Computed values

PBEsol gives MgCd₂Zn₃O₆ (Pmmm, No. 47) (remark: doubtful: the cell and its end members may not have kept one structure) an energy of mixing from MgZnO2 and CdZnO2 in the Pmmm structure of 53.62 meV/atom.